Simulation summary

According to RPBE ΔSCF on r2SCAN+rVV10 geometries, a surface Ta atom (bonded to 5 N, and to Cl of the adsorbate; 0.7 Å below the adsorbate-free surface's top heavy atom) beside reacted MoOCl4 (split into Cl4Mo (on N and Ta) and O (on Ta)) on distorted form of the adsorbate-free c-TaN(100) surface (adsorbate coverage of 0.65 per nm²) (remark: its lab check passed, but had no case like this; the thin slab distorts; the surface is metastable, as it has a lower form; the slab is probably too thin, so it may be 0.4 eV off; other products may be lower) has a core-level Ta 4f7/2 binding-energy shift (relative to the substrate's own line) of -0.05 eV.